Calculated properties

We ran scalar-relativistic CCSD(T) on an isolated neutral Ca–Hf atom pair (lowest electronic state found, spin-unrestricted) (remark: unlike r2SCAN's) and found that its net number of unpaired spins (1.1 Å apart) is 4, its net number of unpaired spins (1.8 Å apart) is 0.00 and its net number of unpaired spins (2 Å apart) is 0.00.